Simulation summary

K3Cr2Br9 (No. 176) | r2SCAN+U+rVV10 | volume: 30 Å³/atom
Ra2ZrSe4 (No. 139) | r2SCAN+rVV10 | volume: 32 Å³/atom
RbK4H5 (No. 12) | r2SCAN | volume: 24 Å³/atom
Rb2ZnCrS4 (Fddd) | r2SCAN+rVV10 | volume: 27 Å³/atom